Computed values

We ran r²SCAN on Ti3Ir [Immm] and found that its formation energy per atom is -0.6 eV per atom.
When LiNbPtZn intermetallic [F-43m] is calculated with GGA-PBEsol, the formation energy per atom is -0.5 eV per atom.
When CoFe6 [R-3m] is calculated with GGA-PBEsol, the formation energy per atom is 0.1 eV per atom.
When the thallium copper tin selenide Tl2Cu2SnSe4 [C2/m] is calculated with HSE (remark: doubtful: it includes the strain energy of another functional's geometry), the formation energy per atom is -0.4 eV per atom.
We ran DFT-LDA on the tantalum vanadium boride TaV3B4 [P-1] (remark: doubtful: it includes the strain energy of another functional's geometry) and found that its formation energy per atom is -0.9 eV per atom.
We ran GGA-PBEsol on Ti4CrFe3 intermetallic [P4/mmm] and found that its formation energy per atom is -0.3 eV per atom.
When C5H3Cl2HgI2N [C2/c] is calculated with r²SCAN+D3(BJ), the formation energy per atom is -0.2 eV per atom.
We ran GGA-PBEsol on Tm2PdPtBi2 intermetallic [P-4m2] and found that its formation energy per atom is -0.8 eV per atom.
When AuPd2CuSn2 intermetallic [P3m1] is calculated with HSE, the formation energy per atom is -0.4 eV per atom.
When C13H10N4O5 [C2] is calculated with r²SCAN+D4, the formation energy per atom is -0.2 eV per atom.
When InSbTe2 [R3m] is calculated with rVV10, the formation energy per atom is -0.2 eV per atom.
When Ti4N3 [Cmmm] is calculated with RPA@r²SCAN, the formation energy per atom is -1.6 eV per atom.